Q: What does TASK give for O interstitial near the amorphous Al2O3/amorphous In3GaZn2O8 interface (defect 2.8 Å deep in amorphous In3GaZn2O8 from interface 1, attached to 1 In, 1 O and 1 Zn when its charge is +2, to 1 Al, 2 In and 1 Zn when it is -2) (remark: one site in one model; not converged with the cell's size; its depth differs with its charge; the same calculation in HSE06 missed its lab check)?
A: The disproportionation energy U_eff for 2 D^q → D^(q+1) + D^(q−1), q = 0 is 0.71 eV and the disproportionation energy U_eff for 2 D^q → D^(q+1) + D^(q−1), q = -1 is -1.29 eV.

Q: What does r2SCAN on HSE06 geometries give for the C-Ta pair (C_O–Ta_Zr) in monoclinic zirconia in P21/c, no. 14 (charge 0, spin 1/2, on the O site with 4 Zr at a mean 2.21 Å, about C1 symmetry, nucleus: O with 3 Zr at 2.15 to 2.30 Å and 1 Ta at 2.28 Å, 2.63 Å from the atom with the most spin) (remark: this charge is never the stable one; in a test radical the isotropic part was over 25% off the all-electron value)?
A: The ¹⁷O isotropic hyperfine coupling constant is -17.1 MHz and the anisotropic ¹⁷O hyperfine coupling constant b (A∥ = a + 2b) is -5.06 MHz.

Task: estimate the r2SCAN+rVV10 result for a gain peak (mostly the rock of CH3 bonded to N; the 2nd highest in wavenumber of 4 such) in the infrared difference spectrum (after less before, reacting groups only, field normal to the surface, 20 cm-1 line width) of the step Hf(NMe2)4 → Hf(NMe2)3* + NMe2* on clean GaN(10-10) (in-plane cell area of 1.0 nm²) (remark: not checked against measurements; the product may have lower forms).
Answer: per-cell gain in infrared absorption intensity, given as that of one equally tall line 2.7 km/mol

Task: estimate the DD-r2SCAN result for the Ga-vacancy pair (Ga_In–Va_In) in bixbyite indium oxide (lowest-energy structure taken separately for each charge) (remark: not checked against measurements).
Answer: lowest eigenvalue of the elastic dipole tensor in charge state -1, with the Fermi level at the VBM (positive for lattice expansion) -16.0 eV, intermediate principal double-force moment of the defect (elastic dipole, positive = expansive), charge -1, Fermi level at the top of the valence band -7.4 eV and most positive principal value of the elastic dipole tensor for charge state -1, Fermi level pinned at the VBM (positive for an expansive defect) -4.4 eV

Task: estimate the r2SCAN+rVV10 result for the band of the symmetric C-H stretch of CH3 bonded to C (the lower in wavenumber of 2 such; one mode per cell) at the reacting site before the step (O)2Hf(NEtMe)2* + H2O → (O)2Hf(NEtMe)(OH)* + HNEtMe (earlier: Hf(NEtMe)4 binds at O-H and loses NEtMe as HNEtMe, then the grafted group loses NEtMe as HNEtMe to another O-H) on a-SiO2 terminated by OH at an areal density of 4.1 nm⁻² (in-plane cell area of 1.5 nm²) (remark: such values missed their lab check in r2SCAN+rVV10; one small patch, and a learned potential made the glass).
Answer: ω_harm 2987 cm⁻¹, anharmonic wavenumber estimated from a Morse potential 2861 cm⁻¹ and harmonic frequency with H replaced by D 2154 cm⁻¹

Task: estimate the r2SCAN result for an extra C atom in amorphous Ta50N32O18 (mean over cells, without zero-point energy) (remark: not checked against measurements; a most stable site has a host atom moved to another place, and a lower one may have been missed; a cell of the glass isn't fully settled; the settled glass's own saddles weren't calculated, which makes the barrier unsure; leaves out a cell with no converged saddle; for H in metallic glasses such barriers are mostly above the measured ones; a learned potential made the glass).
Answer: Ea,diff 3.61 eV

Q: What does optB88-vdW on rev-vdW-DF2 geometries give for an ordered monolayer of the carboxylic acid C7H6O2 (R-COOH → RCOO* + ½ H2, R = phenyl) on bare RuAl(110) (3.19 molecules per nm², 2 per cell) (remark: this kind of calculation missed its lab check; r2SCAN+rVV10's magnetism here may be an artefact; such changes were mostly too negative; noisy by about 0.05 eV; a carboxylate has bent over, and binds through its carbon too; a ring has leant over, and binds through its carbons)?
A: The Φ_coated − Φ_uncoated is -1.09 eV.

Q: What does rev-vdW-DF2//r2SCAN+rVV10 give for the reaction Co(CO)3(NO) → Co(CO)2(NO)* + CO (neutral ligand's displacement) on hydroxylated α-Al2O3(0001), with 15.3 bridging OH per nm² (1.37 nm² cell) (remark: not checked against measurements)?
A: The Ea from the adsorbed state is 1.35 eV, the ETS relative to separated reactants is 0.97 eV, the activation energy of the reverse reaction starting from the adsorbed products is 0.63 eV and the Ea,overall incl. desorption (largest energy increase from any state to a later one) is 1.35 eV.

Q: What does PBEsol ΔSCF on r2SCAN+rVV10 geometries give for a surface Hf atom (bonded to 6 O, and to O of the adsorbate; 1.6 Å below the adsorbate-free surface's top heavy atom) beside intact adsorbed RuCpEt(CO)2 on (-111)-oriented monoclinic HfO2 after surface hydroxylation (2.3 × 10¹⁴ terminal and 2.3 × 10¹⁴ bridging OH groups/cm²) (adsorption density 0.76 nm⁻²) (remark: its lab check passed, but had no case like this; less sure for a transition metal in a compound)?
A: The Hf 4f7/2 binding energy shift relative to the substrate peak is 0.27 eV.

Q: What does B3LYP-D4/C-PCM give for the first intermediate in the aqueous cleavage of the In-O bond of In(OH)2(H2O)-OSi(OH)3 (a cluster model of a silicate of In) by HF with H3O⁺ (3 further explicit waters, etchant at 1 mol/L, its parts already together, a path on which the metal first binds the new group; at this point: with the bond whole and a new group other than water on the metal)?
A: The internuclear distance of the scissile In–O bond to the leaving group is 2.132 Å, the new-bond length d(In–F) is 2.048 Å and the angle between the newly formed bond and the leaving-group bond is 177 °.

Q: What does binary-encounter-Bethe (BEB) theory on G0W0 levels//ωB97X-D3(BJ) give for gaseous PtI4 (name: platinum tetraiodide) (remark: not checked against measurements)?
A: The maximum total electron-impact ionization cross section is 29.1 Å² and the electron energy at the ionization cross section maximum is 56 eV.

Q: What does HSE06 give for Cu interstitial near the amorphous Al2O3/amorphous InGaZnO4 interface (amorphous InGaZnO4 layer, 1.2 Å away from interface 1, bonded to 4 oxygen atom(s) when the charge is +3 and 3 when it is +1) (remark: one site in one model; this method missed its lab check)?
A: The A_iso(63Cu) of the atom with the highest spin population, q = +2 is -418.4 MHz.

Q: What does r2SCAN give for a Zn atom (neighbours O at 1.98, 2.02, 2.06 and 2.19 Å; H at 1.85 Å; nearest metal Ga at 2.87 Å; 1.75 Å from the defect) at an O vacancy holding two H (charge 0; as two H on metals; the missing O was bonded to 1 In, 2 Ga and 1 Zn; nearest metals Ga at 1.7 Å, Zn at 1.8 Å, In at 2.2 Å, Ga at 3.1 Å and In at 3.7 Å) in amorphous In-Ga-Zn-O (In:Ga:Zn = 2:1:1) (remark: not checked against measurements; a learned potential made the glass; with the core hole its sign may differ)?
A: The Zn 1s XPS binding energy shift (initial-state approximation) referenced to the mean of all Zn sites in the defect-free film is 0.52 eV and the initial-state Zn 1s core-level binding energy shift relative to the same atom in the defect-free structure is 0.19 eV.

Task: estimate the r2SCAN+rVV10 result for a C atom (in C5H7O2; bonded to 3 H and C; 1.5 Å above the adsorbate-free surface's top heavy atom) of reacted acetylacetone (enol) (split into C5H7O2 (on Ga) and H (on O)) on hydroxylated β-Ga2O3(010) (5.8 terminal OH/nm², 5.8 bridging OH/nm²) (adsorption density 0.73 nm⁻²) (remark: other products may be lower).
Answer: shortest C–H bond length 1.09 Å, max. C-H bond distance 1.10 Å and length of the C–C bond 1.50 Å

Task: estimate the r2SCAN result for an O atom (bonded to 2 In and 2 Zn; 3.91 Å from the defect) at interstitial H (charge -1; as a hydroxyl; nearest metals Zn at 2.2 Å, In at 2.4 Å, In at 2.6 Å, Zn at 2.7 Å and Zn at 2.8 Å) in amorphous In-Ga-Zn-O (In:Ga:Zn = 2:1:3) (remark: such values missed their lab check; a learned potential made the glass; it may ionize in a larger cell; metals trap two of the electrons, and in HSE06 such forms are almost never as stable as charge +1).
Answer: ¹⁷O quadrupolar coupling constant C_Q 2.68 MHz and quadrupole asymmetry parameter η 0.19

Task: estimate the TASK result for the (V_O + F) complex near the SiO2/Si0.75Ge0.25(001) interface with Si0.75Ge0.25 coherently strained to Si (0.3 Å from interface 1 on the Si0.75Ge0.25 side) (remark: one site in one model; a metastable level in HSE06; the same calculation in HSE06 missed its lab check).
Answer: E(+1/0) − EV, with EV of Si0.75Ge0.25 0.44 eV and E(0/-1) − EV, with EV of Si0.75Ge0.25 0.27 eV

Task: estimate the harmonic transition-state theory on RPBE//rev-vdW-DF2 result for the reaction Mo(CH2CHCH2)Cp(CO)2* → Mo(CH2CHCH2)(CO)2* + (Cp)* on Mo(110) precovered with 1.1 (Cp) per nm² (in-plane cell area 1.75 nm²) (remark: it may split as it lands; the saddle has no imaginary mode on a rigid slab; a lower path may have been missed; DFT didn't follow the whole path; may be too fast, as any rise to the separated fragments isn't counted).
Answer: log10 of the forward rate constant in s⁻¹ at 200 °C -11.7, log10 of the forward rate constant in s⁻¹ at 300 °C -7.4 and log10 of the forward rate constant in s⁻¹ at 400 °C -4.4

Task: estimate the DD-PBE0 on HSE06 geometries result for the La-Ta pair (La_Hf–Ta_Hf) in HZO (HfZrO4) in Pc, no. 7 (polar orthorhombic phase, Hf and Zr in alternate (001) planes, charge -1, spin 1/2, about C1 symmetry, nucleus: O with 1 Ta at 1.97 Å, 1 Zr at 2.08 Å and 1 La at 2.40 Å, 1.97 Å from the atom with the most spin).
Answer: ¹⁷O isotropic hyperfine coupling constant 3.61 MHz, anisotropic ¹⁷O hyperfine coupling constant b (A∥ = a + 2b) -4.74 MHz, e²qQ/h for ¹⁷O 2.35 MHz and spin-up minus spin-down electron count in the atom's Voronoi cell 0.049 electrons

Q: What does transition-state theory on rev-vdW-DF2//r2SCAN+rVV10 give for the reaction NH3 → NH2* + H* (dissociative adsorption) on bare Al(111) (1.10 nm² cell) (remark: r2SCAN+rVV10 missed its lab check on barriers)?
A: The common logarithm of the barrier-crossing frequency per free site, in s⁻¹, from the gas at 1 Torr and 100 °C is -2.6, the common logarithm of the barrier-crossing frequency per free site, in s⁻¹, from the gas at 1 Torr and 200 °C is -1.5, the common logarithm of the barrier-crossing frequency per free site, in s⁻¹, from the gas at 1 Torr and 300 °C is -0.7, the common logarithm of the barrier-crossing frequency per free site, in s⁻¹, from the gas at 1 Torr and 400 °C is -0.1, the log10 k (s⁻¹) for barrier crossing from the adsorbed state, 100 °C is -1.3 and the log10 k (s⁻¹) for barrier crossing from the adsorbed state, 200 °C is 1.6.

Task: estimate the r2SCAN with semicore states result for an In atom (bonded to 6 O at 2.10 to 2.27 Å) in amorphous In-Zn oxide (In:Zn = 1:1) (defect-free, quenched sample 5) (remark: such values missed their lab check, which had only other elements; a learned potential made the glass).
Answer: quadrupole coupling constant C_Q of ¹¹⁵In -121 MHz

Q: What does LAK on r2SCAN geometries give for an O atom (neighbours Zn at 2.03 Å (which has 3 O), In at 2.15 Å (6 O), In at 2.16 Å (6 O), In at 2.31 Å (6 O); 2.64 Å from the defect) at an O vacancy with one H 2.2 Å away (charge -1; as H on metal; the missing O was bonded to 2 Ga and 1 Zn; the metals nearest to the vacant site are Ga at 1.6 Å, Ga at 1.6 Å, Zn at 2.1 Å, Ga at 3.2 Å and Zn at 3.4 Å) in amorphous InGaZnO4 generated with a cooling rate of 3 K/ps (remark: such values missed their lab check; a learned potential made the glass; metals trap two of the electrons, and in HSE06 such forms are almost never as stable as charge +1; the sign means little, as η is near 1)?
A: The ¹⁷O quadrupolar coupling constant C_Q is 1.82 MHz and the quadrupole asymmetry parameter η is 0.86.

Q: What does rev-vdW-DF2 give for the reaction Rh(C2H4)2(Cp)* → Rh(C2H4)2* + (Cp)* on Rh(111) precovered with 10.2 O per nm² (in-plane cell area 1.57 nm²) (remark: this method missed its lab check on clean surfaces' barriers; includes a transfer of charge that depends on the cell, and is probably overstated; the barrier may be too high, as the path starts above the reactants' lowest state; DFT didn't follow the whole path)?
A: The Ea from the adsorbed reactant is 1.47 eV.

Task: estimate the r2SCAN+rVV10 result for a-TiO2(001) (a = anatase), initially bare, with 3.1 O per nm² each replaced by 2 Cl (surface area of 1.28 nm² per cell) (remark: a rebuilt layer, which a real surface needn't reach; the starting surface has a lower form).
Answer: valence band maximum of the slab's upper half relative to vacuum -8.38 eV and lowest unoccupied eigenvalue of the upper half of the slab, aligned to the vacuum level -5.74 eV

Task: estimate the r2SCAN result for Pt diffusion by exchange with a vacancy in hexagonal niobium nitride (NbN) in P-6m2, no. 187 (substitutional on the Nb site, paired with V_Nb) (remark: not checked against measurements).
Answer: binding energy of the solute–vacancy pair (positive values mean binding) 0.99 eV

Q: What does RPBE//rev-vdW-DF2 give for C6H6_ad + O_ad → cyclo[CCHCHCHCHCH]_ad + OH_ad on Ir(100) (remark: not checked against measurements)?
A: The ΔE of reaction with adsorbates at infinite separation is 0.64 eV.

Q: What does DD-r2SCAN give for W incorporated on the Al sublattice (W_Al) in aluminum nitride (AlN) (M_tot = 3 μ_B at q = 0, M_tot = 4 μ_B at q = -1) (remark: the spin is unsure; such values missed their lab check)?
A: The Eem for electron capture at q = 0 (vertical, if radiative) is 0.85 eV, the vertical photoionization energy for electron emission from charge state -1 is 2.59 eV, the vertical transition energy for radiative hole capture, initial charge state -1 is 4.06 eV and the vertical optical transition energy for hole ionization at q = 0 is 5.80 eV.

Q: What does B2GP-PLYP-D3(BJ)//ωB97X-D3(BJ) give for the gas-phase dissociative ionization e⁻ + HfCp(NMe2)2 → HfCp(NMe2) + NMe2⁺ (rearranged) + 2 e⁻ (remark: not checked against measurements)?
A: The 0 K thermochemical threshold energy is 9.81 eV.

Task: estimate the rev-vdW-DF2 result for the reaction Ti(CH3)Cl3* → Ti(CH3)Cl2* + Cl* on Al-terminated γ-TiAl(110) precovered with 17.5 Al per nm² (in-plane cell area 1.37 nm²) (remark: this method missed its lab check on clean surfaces' barriers; DFT didn't follow the whole path; it binds differently on the clean surface).
Answer: coverage-induced shift of the transition-state energy from its clean-surface value, both relative to the gas phase 1.47 eV

Task: estimate the rev-vdW-DF2 result for the band of the Hf-O stretch of O bonded to Hf and two Ru (one mode per cell) at the reacting site after the step HfCl4 → HfCl3* + Cl* on Ru(0001) with 0.25 ML of O in hcp hollows, (2×2) (in-plane cell area of 1.0 nm²) (remark: not checked against measurements; the product may have lower forms).
Answer: IR intensity per cell with the field normal to the surface 7.1 km/mol

Q: What does TASK give for a Ga-site vacancy close to the interface of SiO2 on the polar Al0.25Ga0.75N faces (0.8 Å into the Al0.25Ga0.75N from interface 1, the metal face, (0001), of Al0.25Ga0.75N against SiO2, at a site bonded to 3 N + 1 O) (remark: one site in one model; a metastable level in HSE06; includes a wider rearrangement of the stack; not converged with the cell's size; the same calculation in HSE06 missed its lab check)?
A: The E(0/-1) − EV, with EV of Al0.25Ga0.75N is 1.61 eV and the E(-1/-2) − EV, with EV of Al0.25Ga0.75N is 1.08 eV.

Q: What does r2SCAN+rVV10 give for wurtzite ZnO doped with La (8.33% of cation sites), charge-compensated by cation vacancies (4.17% of cation sites) (unstressed, one Zn42La4O48 SQS, uniform polarity inversion across the flat-layer hexagonal state) (remark: not checked against measurements)?
A: The ferroelectric switching barrier is 120.7 meV per formula unit, the energy difference between the reversed and initial states at fixed dopant positions is 17.0 meV per formula unit and the spontaneous polarization Ps (half the switched charge along c) is 87.5 μC/cm².

Q: What does harmonic transition-state theory on RPBE//rev-vdW-DF2 give for the reaction CH3C(CH2)NH* → CH2C(CH2)NH* + H* on Hf/N-terminated HfN(100)?
A: The log10 of the forward rate constant in s⁻¹ at 200 °C is 0.3, the log10 of the forward rate constant in s⁻¹ at 300 °C is 2.4, the log10 of the forward rate constant in s⁻¹ at 400 °C is 3.8 and the log10 of the reverse rate constant in s⁻¹ at 300 °C, per site at unit coverages is 2.1.